DFT results

According to SevenNet-0 (machine-learned potential), Cu<sub>2</sub>YMg<sub>4</sub> (space group R-3m) (remark: doubtful: it relaxed to a cell whose proportions differ from the given one's by over 8%) has a bulk modulus K of 56 GPa.
At the EAM (force field) level, PdAuAgCu (space group P4mm) (remark: doubtful: it relaxed to a cell whose proportions differ from the given one's by over 8%) shows a bulk modulus K of 141 GPa.